Calculated properties

Formula  Symmetry  Case  Functional  Remark  Highest zone-center phonon [cm⁻¹]
FeCuC5N6O  I4mm  -1.2% biaxial strain in the (001) plane  PBEsol  without LO-TO splitting  2258
NiZrF6  Fm-3m  biaxially strained by +1.5% in the (001) plane  r2SCAN  without LO-TO splitting  648